{"formula": "Mo cluster of 6 atoms on the Si(111) surface, each top Si site bearing a single CH3", "case": "lowest-energy structure found, unreacted with the surface", "xc": "r2SCAN+rVV10", "remark": "this method missed its lab check; rests on an intact structure that is metastable against reacting with the surface", "E/atom above the bulk metal [eV]": 3.20, "E_b/n relative to isolated gas-phase atoms (positive = bound) [eV]": 2.79, "energy cost of dividing into two surface-bound clusters with 4 and 2 atoms [eV]": 5.22, "energy cost of dividing into two surface-bound clusters with 3 and 3 atoms [eV]": 6.93}